Calculated properties

r2SCAN+rVV10 run on melt-quenched amorphous SiLaOxNy (Si:La = 81:19, O:N = 84:16) (remark: a learned potential made the glass) finished: Cahill–Pohl κ_min at 300 K = 0.99 W m⁻¹ K⁻¹, high-temperature limit of the Cahill-Pohl minimum thermal conductivity = 1.1 W m⁻¹ K⁻¹, vL = 5.42 km/s, transverse sound velocity = 3.15 km/s